DFT results

Q: What does rev-vdW-DF2 give for adsorbed atomic N on (111)-oriented iridium precovered with 1.9 × 10¹⁴ EtCp ligands/cm² (1.61 nm² cell)?
A: The net Bader charge on the adsorbate is -0.78 e, the work function change on adsorption is 0.11 eV and the highest harmonic wavenumber of the adsorbate is 535 cm-1.